First-principles data

SiO₂ (amorphous, ordinary density, from bond switching), one H2O molecule, at the migration bottleneck of one glass model, inside a ring with 8 Si and 8 O members, centred 2.4 Å from the nearest atom before gas insertion, tightest contact 1.85 Å from guest H to host O by transition-state theory on r²SCAN+rVV10 (remark: not checked against measurements; the glass is a bond-switching model; uncertain by an order of magnitude or more; a real film may be far more permeable) → log₁₀ gas permeability in mol·m/(m²·s·Pa), that cell, dilute limit, 200 °C -15.8, log₁₀ gas permeability in mol·m/(m²·s·Pa), that cell, dilute limit, 400 °C -15.6, log₁₀ gas permeability in mol·m/(m²·s·Pa), that cell, dilute limit, 900 °C -15.2
normal spinel magnesium aluminate, F in an interstitial position by DD-RSH-CAM (remark: the guest may have taken a host atom's site) → dNN(F–Al) at q = +1 1.91 Å
amorphous Si₃N₄ with 4.3×10¹⁴ cm⁻² NH₂ and 4.3×10¹⁴ cm⁻² NH, bis(ethylcyclopentadienyl)ruthenium adsorbed on a full inhibitor layer of 1,2,4-triazole (bound by triazole + NH2* → C2H2N3* + NH3; 3.4 per nm²), less one molecule per cell,, 1.16 nm² surface unit cell by rev-vdW-DF2//r²SCAN+rVV10 (remark: not checked against measurements; one patch of a glass that a learned potential made; the slab has a lower form) → adsorption energy of the intact molecule, negative when bound -0.96 eV
(Mg, Ta)-codoped w-AlN with Mg on 16.7% and Ta on 8.33% of cation sites, stress-free, Al₃₆Mg₈Ta₄N₄₈ SQS supercell, one configuration by r²SCAN+rVV10 → ρ 4.029 g cm⁻³, effective polar phonon frequency perpendicular to c 633 cm-1, effective polar-mode frequency along the c-axis 569 cm-1
B-Ta2O5 (C2/c), interstitial Ag, in the growth that favours it most, with chemical potentials relative to the elements of 0 eV for Ag by r²SCAN with HSE06 band edges (remark: a lower state may be missing; not checked against measurements) → formation energy in the +3 charge state with the Fermi level at the valence band maximum -3.31 eV, formation energy in the +2 charge state with the Fermi level at the valence band maximum -2.16 eV, formation energy in the +1 charge state with the Fermi level at the valence band maximum -0.77 eV, formation energy with the Fermi level at midgap 1.60 eV
a-In-Zn-O (cation ratio In:Zn = 2:1), In atom (bonded to 6 O at 2.09 to 2.39 Å), quenched structure 1, no defects by HSE06 on r²SCAN geometries (remark: such values missed their lab check, which had only other elements; a learned potential made the glass) → C_Q(¹¹⁵In) 274 MHz
Al(CH₃)I₂ on Al-terminated Al₃Ti(110) by rev-vdW-DF2 (remark: some starts fell apart, so it may be short-lived) → shortest Al–Ti bond length between adsorbate and surface 2.76 Å, nearest-neighbour distance from adsorbate Al to surface Al 2.95 Å, shortest I–Al bond length between adsorbate and surface 2.71 Å, d_Al–C of the adsorbed species 1.99 Å, d_C–H of the adsorbed species 1.10 Å, d_Al–I of the adsorbed species 2.92 Å
surface reaction HCO_ads → CH_ads + O_ads on single-crystal Pt(111) by optB88-vdW//rev-vdW-DF2 (remark: the same calculation in rev-vdW-DF2 missed its lab check) → activation energy from the adsorbed reactant 2.08 eV